Relaxed structures from a DFT study of an O vacancy near the interface of amorphous La2O3 on amorphous SiO2

They can include metastable forms and reference structures, such as a clean host or a free molecule. Learned potentials proposed many of the starting structures, and made any amorphous part.

A periodic cell (La36O123Si35, charge -2), relaxed in r2SCAN:
194
Lattice="11 0 0 0 11 0 0 0 26.0342" pbc="T T T"
Si 1.369 3.846 0.06
La 4.884 10.416 0.065
O 5.666 8.059 0.235
O 0.927 8.14 0.291
La 1.317 0.814 0.472
O 7.389 10.784 0.555
O 9.951 0.372 0.829
La 8.701 2.957 0.783
O 2.728 3.32 0.849
O 0.107 3.222 0.863
La 10.31 6.415 0.91
O 2.998 10.385 1.097
La 2.798 7.007 1.387
O 6.111 3.263 1.531
O 8.794 4.939 2.208
O 5.38 10.542 2.447
La 7.243 8.968 2.487
O 0.901 6.073 2.589
O 9.514 8.246 2.573
La 6.473 5.295 2.808
O 1.267 0.875 2.914
O 8.602 2.014 2.859
O 4.107 5.696 2.909
La 10.05 0.015 3.322
La 2.729 3.786 3.357
O 2.725 8.257 3.405
La 6.349 1.512 3.47
La 3.125 10.605 3.5
O 4.043 2.114 4.046
O 6.401 7.458 4.03
La 0.203 7.529 4.249
La 9.624 3.88 4.263
O 7.895 10.246 4.357
O 6.971 4.024 4.563
O 1.006 3.616 4.923
O 0.305 9.783 4.947
La 4.029 7.122 4.974
O 10.103 1.621 5.069
O 3.613 4.872 5.598
O 9.992 5.78 5.644
O 6.33 1.423 5.796
La 1.21 1.472 5.891
O 2.99 10.661 5.97
O 1.834 7.31 6.115
La 7.44 8.521 6.11
La 5.384 3.497 6.279
La 8.479 1.002 6.56
La 1.485 5.074 6.841
O 5.27 8.194 6.824
La 1.343 9.394 7.108
O 8.756 3.098 7.609
O 10.618 0.108 7.72
O 7.394 10.277 7.661
La 4.89 10.545 7.712
O 1.471 2.752 7.804
La 8.837 5.6 7.848
O 8.895 7.918 7.844
O 6.335 4.945 8.064
O 5.027 2.026 8.332
O 10.956 5.245 8.656
O 2.795 10.098 8.689
O 2.962 5.349 8.858
La 4.883 6.784 9.14
La 9.366 9.796 9.238
La 10.546 2.858 9.345
La 7.031 2.954 9.353
La 3.152 2.859 9.49
O 5.212 9.135 9.757
O 8.828 1.35 10.075
O 8.63 4.453 10.199
La 1.291 6.111 10.512
O 0.201 8.591 10.522
O 1.175 3.696 10.798
La 2.913 9.841 10.922
O 2.599 1.241 11.079
O 6.246 6.584 11.095
O 3.314 7.299 11.096
O 8.573 9.839 11.479
O 6.482 2.358 11.614
O 4.118 3.768 11.601
La 6.443 8.837 11.699
La 8.484 1.143 12.326
La 8.077 5.348 12.252
O 4.955 10.607 12.322
Si 5.359 3.154 12.467
O 10.591 6.223 12.567
La 1.961 2.703 12.713
La 10.339 8.736 12.729
O 10.895 1.544 12.854
O 2 5.324 12.993
La 4.314 6.133 12.98
O 1.667 9.696 13.069
O 6.024 4.439 13.158
O 8.211 7.635 13.341
O 8.801 3.389 13.402
O 4.62 2.046 13.47
Si 4.872 0.433 13.685
Si 0.601 5.681 13.722
O 5.734 7.837 13.877
O 9.71 10.662 14.083
Si 10.707 0.886 14.348
O 0.113 4.264 14.358
O 6.309 0.292 14.492
Si 2.136 10.257 14.498
Si 7.179 7.721 14.63
O 3.624 10.903 14.558
Si 9.66 3.55 14.769
O 0.721 6.908 14.825
O 1.181 0.513 14.94
O 10.067 2.053 15.293
O 3.243 6.623 15.252
O 7.477 9.121 15.438
O 7.34 6.45 15.592
O 2.038 9.062 15.571
Si 1.949 7.46 15.767
O 8.934 4.407 15.886
Si 6.82 10.517 15.857
Si 4.111 5.315 16.158
Si 8.676 5.975 16.612
O 7.865 0.444 16.676
O 2.786 4.397 16.785
O 5.518 10.284 16.789
O 1.945 7.294 17.382
O 4.392 6.269 17.542
O 0.94 2.79 17.8
Si 8.262 1.231 18.031
O 7.829 5.359 18.01
O 7.609 2.7 18.1
Si 2.326 3.576 18.07
O 9.867 1.312 18.235
Si 3.359 7.301 18.215
O 3.959 8.803 18.295
Si 5.166 9.85 18.301
O 3.434 2.45 18.503
Si 10.738 2.541 18.844
Si 8.183 4.051 18.83
O 9.793 3.832 19.01
O 6.506 9.195 18.99
O 4.734 0.191 19.117
O 7.718 0.448 19.341
O 1.974 4.513 19.371
Si 3.741 1.343 19.637
O 3.037 6.889 19.743
Si 7.548 9.981 19.951
O 2.396 0.602 20.164
O 9.018 9.317 20.188
O 0.331 2.196 20.33
O 7.601 4.047 20.37
Si 2.574 5.53 20.459
O 4.408 2.143 20.898
Si 1.119 1.003 21.081
O 3.862 4.792 21.101
O 0.285 8.198 21.153
O 0.081 10.78 21.187
Si 10.232 9.422 21.275
O 6.779 10.121 21.367
O 1.542 5.973 21.652
Si 4.417 3.473 21.813
Si 7.466 3.789 21.936
Si 1.335 7.503 22.177
O 2.842 8.165 22.188
O 5.894 3.779 22.355
O 1.7 1.441 22.535
O 8.058 2.352 22.467
O 9.517 9.38 22.72
O 8.14 4.973 22.8
Si 6.29 10.097 22.869
O 4.736 9.715 23.106
O 3.551 3.233 23.173
Si 3.847 8.386 23.416
O 6.397 0.556 23.558
O 0.82 7.754 23.695
O 7.148 9.026 23.726
Si 2.501 2.117 23.77
O 4.877 7.196 23.769
Si 7.582 1.649 23.858
Si 8.729 8.684 23.917
O 8.951 7.106 24.007
Si 8.276 5.643 24.26
O 8.81 0.839 24.569
O 1.408 2.934 24.674
O 0.931 10.309 24.741
O 3.399 1.268 24.82
O 3.019 8.658 24.798
O 7.008 2.697 24.913
Si 1.315 8.789 24.912
O 6.814 5.914 24.958
O 9.173 4.882 25.321
Si 5.476 6.804 25.256
O 9.173 9.284 25.35
La 4.877 3.473 25.7
O 1.351 5.423 25.922
Si 8.829 10.802 25.869
O 4.479 5.75 25.959

A periodic cell (La36O123Si35, charge +2), relaxed in HSE06:
194
Lattice="11 0 0 0 11 0 0 0 26.0342" pbc="T T T"
Si 1.304 3.846 0.09
La 4.849 10.4 0.111
O 5.601 8.075 0.222
O 0.916 8.135 0.287
La 1.282 0.825 0.493
O 7.365 10.756 0.599
O 9.929 0.358 0.846
La 8.656 2.976 0.789
O 0.051 3.216 0.891
O 2.669 3.326 0.869
La 10.28 6.43 0.913
O 2.95 10.395 1.107
La 2.759 6.978 1.365
O 6.089 3.271 1.579
O 8.754 4.944 2.207
La 7.232 8.966 2.5
O 5.332 10.551 2.466
O 0.867 6.087 2.585
O 9.479 8.245 2.575
O 1.274 0.91 2.947
O 8.565 2.017 2.863
La 6.473 5.278 2.874
O 4.101 5.711 2.908
La 10.031 0.044 3.306
La 2.731 3.828 3.333
La 6.319 1.496 3.448
O 2.676 8.243 3.381
La 3.062 10.538 3.469
O 4.131 2.309 4.141
O 6.377 7.473 4.055
La 9.64 3.883 4.189
La 0.185 7.561 4.2
O 7.895 10.247 4.362
O 7.004 4.032 4.632
O 1.003 3.638 4.873
La 3.991 7.123 4.932
O 0.362 9.826 4.873
O 10.096 1.648 5.056
O 3.572 4.934 5.617
O 10.021 5.75 5.636
O 6.257 1.353 5.805
La 1.215 1.516 5.776
O 3.005 10.726 5.947
O 1.789 7.348 6.101
La 7.352 8.55 6.087
La 5.306 3.449 6.169
La 8.429 1.004 6.475
La 1.415 5.114 6.738
O 5.201 8.178 6.855
La 1.339 9.45 7.012
O 8.679 3.064 7.636
La 4.846 10.631 7.623
O 10.52 0.024 7.694
O 1.443 2.763 7.748
La 8.788 5.585 7.715
O 7.36 10.309 7.657
O 8.75 7.877 7.819
O 6.261 4.965 8.092
O 4.972 2.051 8.317
O 10.893 5.244 8.591
O 2.786 10.085 8.652
O 2.906 5.393 8.841
La 4.836 6.807 8.939
La 9.261 9.779 9.131
La 10.515 2.864 9.216
La 6.972 2.987 9.282
La 3.116 2.949 9.37
O 5.178 9.176 9.765
O 8.86 1.377 10.096
O 8.583 4.498 10.162
La 1.188 6.131 10.362
O 0.111 8.561 10.539
O 1.127 3.73 10.745
La 2.869 9.863 10.828
O 2.584 1.272 10.987
O 3.224 7.352 10.993
O 6.146 6.581 11.106
O 8.483 9.83 11.461
O 4.167 3.813 11.577
La 6.352 8.888 11.589
O 6.564 2.525 11.661
La 8.002 5.322 12.099
La 8.508 1.16 12.237
O 4.873 10.586 12.366
Si 5.371 3.212 12.501
La 1.968 2.683 12.55
La 4.285 6.155 12.615
O 10.54 6.237 12.593
La 10.267 8.766 12.617
O 10.949 1.554 13.009
O 1.992 5.334 12.986
O 1.609 9.631 13.145
O 5.933 4.482 13.327
O 8.794 3.435 13.412
O 4.616 2.074 13.45
O 8.191 7.531 13.463
Si 4.796 0.462 13.685
Si 0.588 5.672 13.657
O 5.635 7.77 13.903
O 9.581 10.692 14.064
Si 10.642 0.826 14.431
O 6.208 0.292 14.532
O 0.107 4.328 14.452
Si 2.087 10.247 14.53
O 3.487 0.054 14.553
Si 7.074 7.774 14.584
Si 9.725 3.495 14.684
O 0.775 6.869 14.856
O 0.992 0.267 15.162
O 3.334 6.386 15.208
O 10.043 2.066 15.362
O 7.367 9.095 15.489
Si 2.068 7.434 15.591
O 2.298 8.982 15.596
O 7.217 6.538 15.765
O 8.943 4.426 15.853
Si 6.767 10.541 15.859
Si 7.959 5.413 16.522
O 7.867 0.443 16.638
Si 3.434 5.684 16.661
O 2.953 4.199 16.84
O 5.508 10.353 16.862
O 2.279 6.93 17.243
O 4.533 6.252 17.692
O 0.937 2.789 17.801
Si 8.268 1.168 18.015
O 7.622 2.668 18.099
O 7.757 5.241 18.074
O 9.865 1.291 18.24
Si 2.331 3.461 18.193
O 3.973 8.86 18.307
Si 3.535 7.366 18.414
Si 5.216 9.916 18.37
O 3.424 2.39 18.647
Si 10.749 2.488 18.864
O 9.803 3.807 19.003
Si 8.196 3.904 18.976
O 6.501 9.158 19.025
O 4.753 0.182 19.235
O 7.697 0.399 19.299
O 1.984 4.618 19.274
Si 3.739 1.285 19.804
O 3.049 6.895 19.821
Si 7.555 9.958 19.995
O 9.022 9.298 20.177
O 2.389 0.535 20.255
O 0.385 2.187 20.316
O 7.594 4.008 20.439
Si 2.522 5.513 20.521
O 4.402 2.111 21.019
O 3.784 4.719 21.085
O 0.278 8.216 21.145
Si 1.103 0.98 21.152
O 0.022 10.804 21.192
Si 10.211 9.422 21.305
O 6.786 10.148 21.38
O 1.454 5.973 21.632
Si 4.377 3.466 21.902
Si 7.429 3.781 22.043
Si 1.29 7.513 22.207
O 2.813 8.109 22.18
O 5.849 3.851 22.366
O 7.98 2.328 22.508
O 1.672 1.469 22.57
O 9.477 9.381 22.721
O 8.135 4.975 22.826
Si 6.259 10.078 22.88
O 4.704 9.685 23.02
O 3.496 3.268 23.232
Si 3.819 8.377 23.408
O 6.347 0.523 23.586
O 0.779 7.779 23.702
O 7.118 8.998 23.707
Si 2.458 2.133 23.834
O 4.837 7.187 23.762
Si 7.515 1.621 23.913
Si 8.697 8.681 23.929
O 8.947 7.11 23.993
Si 8.255 5.669 24.289
O 8.755 0.839 24.611
O 1.343 2.931 24.706
O 2.989 8.685 24.77
O 0.903 10.327 24.754
O 3.365 1.288 24.857
O 6.929 2.689 24.933
Si 1.293 8.814 24.925
O 6.795 5.957 24.954
O 9.135 4.901 25.348
Si 5.439 6.812 25.254
O 9.134 9.285 25.352
La 4.828 3.478 25.79
O 1.295 5.418 25.941
O 4.451 5.748 25.947
Si 8.796 10.792 25.902

A periodic cell (La36O123Si35, charge +1, net moment 1 μB), relaxed in HSE06:
194
Lattice="11 0 0 0 11 0 0 0 26.0342" pbc="T T T"
Si 1.313 3.85 0.085
La 4.856 10.405 0.101
O 5.617 8.077 0.245
O 0.923 8.138 0.303
La 1.289 0.832 0.481
O 7.371 10.767 0.599
O 9.933 0.369 0.849
La 8.664 2.975 0.791
O 0.059 3.219 0.886
O 2.676 3.328 0.867
La 10.285 6.43 0.914
O 2.964 10.417 1.104
La 2.764 6.979 1.374
O 6.081 3.271 1.573
O 8.76 4.94 2.21
La 7.232 8.971 2.495
O 5.339 10.556 2.464
O 0.872 6.092 2.59
O 9.475 8.231 2.57
O 1.274 0.911 2.942
O 8.568 2.022 2.867
La 6.466 5.285 2.852
O 4.096 5.704 2.918
La 10.037 0.048 3.309
La 2.728 3.82 3.337
La 6.32 1.504 3.447
O 2.694 8.251 3.381
La 3.071 10.552 3.469
O 6.369 7.475 4.043
O 4.11 2.28 4.136
La 9.628 3.883 4.205
La 0.177 7.557 4.207
O 7.898 10.245 4.357
O 6.988 4.046 4.615
O 0.998 3.638 4.877
La 3.988 7.118 4.94
O 0.359 9.818 4.87
O 10.1 1.643 5.06
O 3.568 4.921 5.617
O 10.017 5.754 5.636
O 6.28 1.376 5.794
La 1.221 1.519 5.786
O 3.002 10.726 5.949
O 1.785 7.343 6.094
La 7.339 8.545 6.082
La 5.314 3.459 6.178
La 8.439 0.994 6.487
La 1.416 5.114 6.752
O 5.192 8.181 6.852
La 1.34 9.445 7.018
O 8.688 3.068 7.618
O 7.346 10.302 7.645
La 4.843 10.624 7.632
O 10.527 0.002 7.687
La 8.788 5.581 7.732
O 1.447 2.763 7.752
O 8.734 7.869 7.8
O 6.259 4.956 8.084
O 4.975 2.047 8.31
O 10.897 5.239 8.597
O 2.784 10.079 8.655
O 2.903 5.408 8.842
La 4.831 6.808 8.983
La 9.262 9.746 9.131
La 10.521 2.87 9.226
La 6.98 2.981 9.277
La 3.128 2.966 9.383
O 5.179 9.182 9.773
O 8.856 1.382 10.077
O 8.583 4.506 10.148
La 1.183 6.13 10.397
O 0.024 8.474 10.486
O 1.13 3.714 10.744
La 2.931 9.899 10.84
O 2.634 1.292 10.983
O 3.225 7.355 11.021
O 6.148 6.589 11.104
O 8.484 9.826 11.434
O 6.569 2.551 11.64
O 4.17 3.846 11.566
La 6.372 8.877 11.611
La 8.008 5.327 12.103
La 8.505 1.156 12.227
O 4.932 10.62 12.357
Si 5.379 3.243 12.481
La 1.976 2.684 12.573
O 10.568 6.232 12.623
La 10.272 8.746 12.605
La 4.258 6.179 12.688
O 10.969 1.532 12.999
O 1.998 5.297 12.993
O 1.558 9.706 13.007
O 5.951 4.511 13.302
O 4.635 2.11 13.435
O 8.803 3.414 13.379
O 8.194 7.551 13.443
Si 4.785 0.494 13.677
Si 0.613 5.668 13.708
O 5.657 7.779 13.896
O 9.54 10.691 14.007
O 3.405 0.126 14.437
Si 10.632 0.786 14.408
O 0.102 4.295 14.444
Si 2.068 10.2 14.438
O 6.147 0.31 14.587
Si 7.093 7.79 14.584
Si 9.72 3.467 14.667
O 0.814 6.825 14.893
O 0.939 0.148 15.144
O 10.03 2.029 15.334
O 3.361 6.359 15.308
O 2.411 8.894 15.344
O 7.367 9.12 15.473
Si 2.103 7.374 15.707
O 8.896 4.38 15.821
O 7.268 6.561 15.752
Si 6.713 10.531 15.896
Si 4.056 5.376 16.446
Si 7.935 5.385 16.502
O 7.811 0.433 16.678
O 2.964 4.258 16.88
O 5.46 10.28 16.88
O 2.035 7.297 17.327
O 4.431 6.33 17.708
O 0.951 2.794 17.781
Si 8.261 1.165 18.036
O 7.604 2.66 18.127
O 7.754 5.229 18.058
O 9.863 1.305 18.195
Si 2.346 3.494 18.174
Si 3.327 7.376 18.33
O 3.937 8.845 18.421
Si 5.171 9.866 18.407
O 3.423 2.383 18.618
Si 10.761 2.49 18.832
O 9.804 3.804 18.988
Si 8.2 3.905 18.974
O 6.515 9.169 19.032
O 4.778 0.19 19.241
O 7.746 0.406 19.349
O 1.943 4.526 19.359
Si 3.748 1.297 19.777
O 2.921 6.89 19.785
Si 7.562 9.952 20.003
O 9.025 9.278 20.198
O 2.405 0.543 20.256
O 0.356 2.153 20.296
O 7.61 4.03 20.444
Si 2.502 5.514 20.512
O 4.397 2.141 20.997
Si 1.107 0.975 21.133
O 3.808 4.773 21.088
O 0.277 8.188 21.172
O 0.049 10.776 21.202
Si 10.223 9.404 21.312
O 6.793 10.135 21.395
O 1.467 5.943 21.684
Si 4.373 3.497 21.876
Si 7.428 3.793 22.04
Si 1.304 7.487 22.22
O 2.823 8.102 22.201
O 5.851 3.85 22.369
O 7.987 2.343 22.514
O 1.66 1.48 22.56
O 9.491 9.38 22.735
O 8.129 4.986 22.837
Si 6.269 10.075 22.89
O 4.715 9.684 23.058
O 3.496 3.282 23.214
Si 3.828 8.37 23.423
O 6.359 0.524 23.593
O 0.794 7.77 23.72
O 7.129 9.001 23.729
Si 2.459 2.146 23.81
O 4.853 7.186 23.786
Si 7.523 1.629 23.912
Si 8.709 8.685 23.939
O 8.957 7.113 24.021
Si 8.263 5.67 24.299
O 8.764 0.85 24.614
O 1.351 2.941 24.7
O 3.366 1.302 24.84
O 3.002 8.676 24.793
O 0.916 10.32 24.766
O 6.936 2.689 24.94
Si 1.303 8.806 24.934
O 6.809 5.957 24.984
Si 5.454 6.815 25.276
O 9.146 4.894 25.351
O 9.146 9.294 25.363
La 4.829 3.477 25.769
O 1.305 5.423 25.947
Si 8.802 10.802 25.904
O 4.468 5.75 25.973

A periodic cell (La36O123Si35), relaxed in HSE06:
194
Lattice="11 0 0 0 11 0 0 0 26.0342" pbc="T T T"
Si 1.352 3.872 0.062
La 4.888 10.435 0.099
O 5.691 8.11 0.261
O 0.981 8.164 0.301
La 1.317 0.859 0.466
O 7.401 10.794 0.602
La 8.702 3.009 0.776
O 2.709 3.333 0.845
O 9.969 0.384 0.853
O 0.098 3.238 0.861
La 10.316 6.459 0.895
O 3.001 10.478 1.11
La 2.799 6.994 1.39
O 6.095 3.284 1.551
O 8.783 4.951 2.197
O 9.475 8.21 2.531
La 7.237 8.985 2.503
O 5.366 10.577 2.456
O 0.896 6.128 2.58
La 6.46 5.321 2.805
O 8.586 2.045 2.851
O 4.09 5.686 2.93
O 1.283 0.932 2.953
La 10.048 0.059 3.305
La 2.703 3.809 3.338
La 6.331 1.545 3.414
O 2.77 8.281 3.371
La 3.1 10.59 3.479
O 6.354 7.485 4.036
O 4.075 2.239 4.112
La 9.575 3.879 4.23
La 0.129 7.539 4.205
O 7.922 10.223 4.373
O 6.953 4.092 4.571
O 0.341 9.795 4.837
O 0.959 3.648 4.87
La 3.969 7.099 4.951
O 10.081 1.632 5.068
O 3.525 4.889 5.615
O 9.97 5.771 5.637
O 6.345 1.45 5.725
La 1.21 1.524 5.784
O 2.959 10.735 5.993
O 1.751 7.32 6.059
La 7.301 8.539 6.099
La 5.299 3.455 6.169
La 8.432 0.96 6.506
La 1.379 5.111 6.763
O 5.152 8.173 6.859
La 1.284 9.417 7.01
O 8.666 3.065 7.597
O 1.397 2.755 7.75
La 8.733 5.568 7.748
O 7.269 10.29 7.652
La 4.771 10.539 7.719
O 10.493 10.949 7.685
O 8.68 7.856 7.825
O 6.209 4.927 8.069
O 4.936 2.018 8.282
O 10.845 5.233 8.604
O 2.719 9.905 8.678
O 2.843 5.402 8.846
La 4.765 6.767 9.036
La 10.483 2.865 9.241
La 9.221 9.72 9.168
La 6.944 2.945 9.258
La 3.09 2.954 9.379
O 5.088 9.12 9.813
O 8.816 1.36 10.044
O 8.52 4.506 10.136
La 1.083 6.1 10.443
O 10.957 8.459 10.509
O 1.095 3.688 10.745
O 2.594 1.22 10.899
La 2.845 9.828 10.888
O 6.042 6.538 11.108
O 3.098 7.265 11.134
O 8.419 9.81 11.432
O 4.093 3.808 11.55
O 6.475 2.483 11.588
La 6.318 8.826 11.668
La 7.925 5.312 12.116
La 8.457 1.138 12.22
Si 5.308 3.19 12.444
O 4.841 10.548 12.418
La 1.945 2.571 12.573
O 10.688 6.28 12.692
La 10.212 8.727 12.654
La 4.153 6.098 12.778
O 10.945 1.486 12.997
O 1.503 9.679 13.059
O 8.745 3.367 13.237
O 5.884 4.454 13.268
O 1.883 4.951 13.303
O 4.561 2.067 13.402
O 8.122 7.538 13.358
Si 4.715 0.462 13.715
O 5.615 7.737 13.829
Si 0.527 5.593 13.901
O 9.464 10.7 13.998
Si 10.546 0.806 14.424
O 3.313 0.154 14.472
Si 2.007 10.171 14.498
O 6.083 0.334 14.619
Si 7.048 7.728 14.567
Si 9.313 3.508 14.73
O 10.573 4.553 14.731
O 0.999 6.748 14.993
O 0.839 0.115 15.174
O 9.866 2.063 15.271
O 3.632 6.347 15.424
O 2.47 8.862 15.359
O 7.316 9.122 15.366
O 8.061 4.07 15.65
O 7.241 6.559 15.683
Si 2.296 7.311 15.767
Si 6.728 10.522 15.881
Si 7.02 5.114 16.365
O 7.877 0.38 16.639
Si 4.492 5.414 16.569
O 5.516 10.285 16.92
O 3.365 4.28 16.963
O 2.19 7.283 17.38
O 1.064 2.97 17.683
O 4.631 6.439 17.833
O 7.493 5.107 17.945
Si 8.373 1.14 17.974
O 9.978 1.374 18.045
Si 2.504 3.563 18.138
O 7.617 2.558 18.152
Si 3.455 7.414 18.394
O 3.974 8.919 18.495
Si 5.239 9.894 18.452
O 3.452 2.353 18.622
Si 10.825 2.607 18.678
Si 8.162 3.925 18.839
O 9.791 3.864 18.802
O 6.568 9.171 19.075
O 4.871 0.224 19.292
O 7.976 0.326 19.296
O 2.083 4.577 19.338
Si 3.791 1.3 19.79
O 3.025 6.942 19.849
Si 7.661 9.933 20.003
O 0.419 2.22 20.15
O 2.444 0.543 20.261
O 9.084 9.199 20.259
O 7.717 4.022 20.392
Si 2.591 5.551 20.521
O 4.417 2.16 21.012
Si 1.118 1.055 21.051
O 3.88 4.811 21.13
O 0.043 10.865 21.149
O 0.394 8.269 21.188
Si 10.301 9.447 21.322
O 6.893 10.223 21.387
O 1.53 5.973 21.68
Si 4.441 3.516 21.88
Si 7.513 3.813 21.976
Si 1.389 7.516 22.222
O 2.907 8.125 22.22
O 5.935 3.844 22.335
O 1.654 1.592 22.487
O 8.069 2.376 22.514
O 8.179 5.018 22.801
O 9.613 9.434 22.771
Si 6.349 10.116 22.871
O 4.8 9.705 23.05
O 3.568 3.304 23.228
Si 3.905 8.404 23.436
O 6.418 0.556 23.597
O 0.881 7.777 23.728
O 7.211 9.026 23.688
Si 2.476 2.182 23.765
O 4.912 7.211 23.818
Si 7.578 1.67 23.902
Si 8.787 8.715 23.929
O 9.034 7.14 23.999
Si 8.329 5.696 24.262
O 8.808 0.886 24.628
O 1.382 2.987 24.668
O 3.354 1.302 24.792
O 3.074 8.73 24.802
O 0.958 10.337 24.76
O 6.978 2.724 24.933
Si 1.367 8.829 24.933
O 6.89 6.004 24.976
O 9.208 4.913 25.316
Si 5.533 6.843 25.296
O 9.177 9.316 25.372
La 4.855 3.493 25.741
O 1.358 5.447 25.947
Si 8.832 10.825 25.907
O 4.569 5.772 26.015

A periodic cell (La36O123Si35, charge -1, net moment 1 μB), relaxed in HSE06:
194
Lattice="11 0 0 0 11 0 0 0 26.0342" pbc="T T T"
Si 1.38 3.813 0.102
La 4.908 10.424 0.082
O 1.036 8.099 0.213
O 5.651 8.087 0.262
La 1.315 0.783 0.454
O 7.416 10.711 0.583
La 8.723 2.973 0.82
O 9.982 0.303 0.885
O 0.122 3.139 0.859
O 2.732 3.266 0.889
La 10.347 6.456 0.924
O 3.022 10.433 1.09
La 2.837 7.013 1.43
O 6.135 3.28 1.569
O 8.833 4.907 2.259
O 5.39 10.611 2.438
O 9.445 8.171 2.528
La 7.207 8.974 2.535
O 0.922 6.194 2.623
La 6.491 5.308 2.833
O 1.259 0.832 2.924
O 8.603 2.006 2.879
O 4.111 5.65 2.941
La 10.055 0.012 3.349
La 2.706 3.791 3.396
O 2.947 8.314 3.371
La 6.353 1.538 3.471
La 3.139 10.629 3.491
O 4.072 2.184 4.098
O 6.372 7.45 4.077
La 9.547 3.818 4.307
La 0.008 7.465 4.282
O 7.881 10.201 4.384
O 6.946 4.043 4.574
O 0.946 3.605 4.932
O 0.244 9.687 4.898
La 3.982 7.083 4.98
O 10.067 1.579 5.115
O 3.514 4.839 5.613
O 9.918 5.748 5.668
O 6.355 1.452 5.784
La 1.165 1.504 5.936
O 1.74 7.282 6.05
O 2.899 10.74 5.996
La 7.306 8.554 6.144
La 5.299 3.459 6.221
La 8.445 0.972 6.609
La 1.389 5.089 6.824
O 5.142 8.202 6.874
La 1.282 9.368 7.034
O 8.701 3.093 7.611
O 7.263 10.285 7.691
O 10.521 10.945 7.701
La 8.728 5.585 7.804
O 8.743 7.888 7.837
La 4.768 10.544 7.756
O 1.353 2.776 7.852
O 6.23 4.923 8.055
O 4.896 2.04 8.3
O 10.848 5.288 8.644
O 2.715 9.931 8.69
O 2.861 5.42 8.841
La 4.766 6.819 9.125
La 9.261 9.728 9.229
La 6.923 2.96 9.272
La 10.446 2.944 9.404
La 3.074 2.977 9.468
O 5.09 9.172 9.836
O 8.71 1.361 10.024
O 8.541 4.462 10.16
La 1.123 6.185 10.459
O 0.036 8.582 10.534
O 1.109 3.8 10.799
La 2.838 9.876 10.921
O 2.524 1.278 10.977
O 6.21 6.629 10.999
O 3.154 7.299 11.15
O 8.429 9.82 11.49
O 6.343 2.516 11.562
O 3.95 3.819 11.67
La 6.324 8.835 11.714
La 7.897 5.385 12.128
La 8.317 1.155 12.209
O 4.864 10.614 12.404
Si 5.231 3.235 12.492
O 10.647 6.312 12.522
La 1.885 2.675 12.65
O 10.681 1.76 12.732
La 10.273 8.784 12.727
La 4.029 6.207 13.054
O 1.545 9.863 13.051
O 5.843 4.518 13.244
O 8.523 3.402 13.28
O 4.556 2.076 13.493
O 1.774 5.07 13.465
O 8.278 7.52 13.478
Si 4.763 0.461 13.749
O 5.78 7.701 13.849
Si 0.372 5.758 13.872
O 9.639 10.802 13.987
Si 10.557 1.084 14.215
Si 1.952 10.453 14.486
O 6.189 0.318 14.571
O 10.377 4.728 14.648
O 3.49 10.974 14.62
O 1.089 0.836 14.74
Si 9.213 3.599 14.709
O 3.145 7.418 14.749
Si 7.171 7.711 14.651
O 0.55 7.062 14.883
O 9.884 2.204 15.203
O 7.418 9.135 15.42
Si 1.866 7.773 15.586
O 1.568 9.384 15.635
O 8.072 4.047 15.775
O 7.303 6.564 15.806
Si 6.816 10.549 15.872
Si 4.681 5.121 16.434
Si 7.124 5.124 16.524
O 7.952 0.467 16.576
O 3.493 4.083 16.941
O 5.629 10.357 16.944
O 2.059 7.353 17.164
O 4.542 6.424 17.413
O 1.125 2.87 17.64
Si 8.423 1.143 17.958
O 10.029 1.336 18.049
Si 2.587 3.402 18.094
O 7.681 5.16 18.079
Si 3.399 7.365 18.067
O 7.706 2.57 18.226
O 4.015 8.835 18.273
Si 5.273 9.808 18.411
O 3.467 2.141 18.576
Si 10.911 2.546 18.672
O 9.919 3.825 18.85
Si 8.297 3.918 18.915
O 6.586 9.075 19.07
O 7.98 0.249 19.212
O 2.191 4.413 19.302
O 4.879 0.06 19.362
O 3.08 6.83 19.553
Si 3.82 1.175 19.809
Si 7.697 9.869 19.953
O 0.513 2.151 20.136
O 9.133 9.156 20.209
O 2.489 0.432 20.343
Si 2.697 5.508 20.37
O 7.852 3.996 20.465
O 4.436 2.132 20.966
Si 1.157 0.995 21.08
O 3.988 4.818 21.056
O 0.471 8.256 21.106
O 0.045 10.838 21.171
Si 10.342 9.396 21.283
O 6.99 10.195 21.362
O 1.628 5.96 21.518
Si 4.474 3.496 21.828
Si 7.56 3.769 22.025
Si 1.481 7.479 22.109
O 3.01 8.064 22.112
O 5.97 3.772 22.314
O 1.664 1.558 22.514
O 8.123 2.34 22.567
O 9.662 9.318 22.733
Si 6.419 10.069 22.834
O 8.177 4.979 22.876
O 4.869 9.658 22.962
O 3.573 3.304 23.162
Si 3.971 8.366 23.359
O 6.474 0.495 23.589
O 0.976 7.721 23.624
O 7.261 8.968 23.66
Si 2.516 2.18 23.756
O 4.963 7.177 23.792
Si 7.608 1.621 23.936
Si 8.834 8.656 23.919
O 9.079 7.084 24.046
Si 8.341 5.661 24.328
O 8.845 0.851 24.662
O 1.438 2.981 24.678
O 3.122 8.727 24.702
O 0.982 10.281 24.706
O 3.415 1.307 24.774
Si 1.42 8.777 24.848
O 6.977 2.657 24.965
O 6.909 5.994 25.04
Si 5.526 6.819 25.296
O 9.227 9.277 25.348
O 9.214 4.877 25.383
La 4.863 3.462 25.785
Si 8.857 10.764 25.919
O 1.368 5.389 26.031
O 4.543 5.746 25.987
